First-principles data

| Crystal | Case | Functional | Remark | Total cross section for ionization by electron impact at 70 eV [Å²] | Total cross section for ionization by electron impact at 100 eV [Å²] | Total cross section for ionization by electron impact at 200 eV [Å²] | Total cross section for ionization by electron impact at 500 eV [Å²] | Total cross section for ionization by electron impact at 1000 eV [Å²] |
|---|---|---|---|---|---|---|---|---|
| gaseous AlI3 | name: aluminium triiodide | binary-encounter-Bethe (BEB) theory on G0W0 levels//ωB97X-D3(BJ) | not checked against measurements | 18.7 | 16.9 | 12.1 | 6.53 | 3.83 |
| gaseous WH2 | name: tungsten dihydride | binary-encounter-Bethe (BEB) theory on G0W0 levels//ωB97X-D3(BJ) | not checked against measurements | 7.94 | 7.39 | 5.58 | 3.17 | 1.90 |
| gaseous SeI4 | name: selenium tetraiodide | binary-encounter-Bethe (BEB) theory on G0W0 levels//ωB97X-D3(BJ) | not checked against measurements | 27.0 | 24.4 | 17.4 | 9.39 | 5.50 |
| gaseous AlClBr | name: bromochloroaluminium | binary-encounter-Bethe (BEB) theory on G0W0 levels//ωB97X-D3(BJ) | not checked against measurements | 10.8 | 9.99 | 7.38 | 4.09 | 2.42 |